First-principles data

* Co₂SiSn₂ (P-3m1): HISS lowest ω_opt(Γ) (< 0 if imaginary) 106.2 cm⁻¹
* 3R-CuGaO₂, +0.5% equibiaxial strain in (10-10): HSE06 lowest ω_opt(Γ) (< 0 if imaginary) 129.4 cm⁻¹
* AlGa₄In₂P₇ (Imm2), +2% uniaxial strain parallel to [100]: r2SCAN lowest ω_opt(Γ) (< 0 if imaginary) 54.01 cm⁻¹, average high-frequency dielectric constant 9.252, long-wavelength refractive index n∞ averaged over polarisation directions 3.042
* B33 NiTi: MACE-MPA-0 (machine-learned potential) lowest ω_opt(Γ) (< 0 if imaginary) 137.8 cm⁻¹